DFT results

Formula  System  Functional  Remark  ²⁹Si Fermi contact term [MHz]  Axial spin-dipolar term b of the ²⁹Si A-tensor (A∥ = a_iso + 2b) [MHz]
silicon-I  Cl_Si, charge +2, spin 1/2, about C2v symmetry, nucleus: Si with 4 Si at 2.35 to 2.36 Å, 3.89 Å from the atom with the most spin, mean of 2 alike  PBEsol on HSE06 geometries  another electronic state than HSE06's; the isotropic part lacks core polarization  -0.62  0.01